Simulation summary

We ran DFT-HSE06 on B-phase VO2 and found that its minimum electron effective mass m*_e,min over all directions is 0.76 m_e, its largest principal electron effective mass is 10 m_e, its electron DOS effective mass is 1.4 m_e, its conduction-band effective DOS at room temperature is 4.1e+19 per cm³, its hole effective mass is 3.2 m_e and its minimum hole effective mass over all directions is 1.7 m_e.
We ran DFT-HSE06 on AgCe3SiS7 (P6_3) and found that its minimum electron effective mass m*_e,min over all directions is 0.64 m_e, its largest principal electron effective mass is 1.5 m_e, its electron DOS effective mass is 1.1 m_e, its conduction-band effective DOS at room temperature is 2.7e+19 per cm³, its hole effective mass is 2.1 m_e and its minimum hole effective mass over all directions is 1.6 m_e.
When Ir3Ba4O10 (P2_1/c) is calculated with DFT-HSE06, the minimum electron effective mass m*_e,min over all directions is 1.6 m_e, the largest principal electron effective mass is 24 m_e, the electron DOS effective mass is 4.4 m_e, the conduction-band effective DOS at room temperature is 2.3e+20 per cm³, the hole effective mass is 2.2 m_e and the minimum hole effective mass over all directions is 0.96 m_e.
We ran HSE06 + spin-orbit coupling on SnCdSbP (I2_12_12_1) and found that its minimum electron effective mass m*_e,min over all directions is 0.042 m_e, its largest principal electron effective mass is 0.051 m_e, its electron DOS effective mass is 0.039 m_e, its conduction-band effective DOS at room temperature is 1.9e+17 per cm³, its hole effective mass is 0.27 m_e and its minimum hole effective mass over all directions is 0.20 m_e.
When InBiS (C2/m) is calculated with HSE06 + spin-orbit coupling, the minimum electron effective mass m*_e,min over all directions is 0.10 m_e, the largest principal electron effective mass is 0.34 m_e, the electron DOS effective mass is 0.23 m_e, the conduction-band effective DOS at room temperature is 2.7e+18 per cm³, the hole effective mass is 0.21 m_e and the minimum hole effective mass over all directions is 0.090 m_e.
When RuTi3O8 (Immm) is calculated with DFT-HSE06, the minimum electron effective mass m*_e,min over all directions is 0.62 m_e, the largest principal electron effective mass is 2.1 m_e, the electron DOS effective mass is 1.1 m_e, the conduction-band effective DOS at room temperature is 2.9e+19 per cm³, the hole effective mass is 1.4 m_e and the minimum hole effective mass over all directions is 0.85 m_e.
When IrCu2O5 (C2/c) is calculated with DFT-HSE06, the minimum electron effective mass m*_e,min over all directions is 1.3 m_e, the largest principal electron effective mass is 2.9 m_e, the electron DOS effective mass is 1.8 m_e, the conduction-band effective DOS at room temperature is 5.9e+19 per cm³, the hole effective mass is 1.9 m_e and the minimum hole effective mass over all directions is 1.4 m_e.
When Ru7IrO16 (Immm) is calculated with DFT-HSE06, the minimum electron effective mass m*_e,min over all directions is 0.36 m_e, the electron DOS effective mass is 1.3 m_e, the conduction-band effective DOS at room temperature is 3.5e+19 per cm³, the hole effective mass is 0.82 m_e, the minimum hole effective mass over all directions is 0.51 m_e and the maximum hole effective mass over all directions is 1.5 m_e.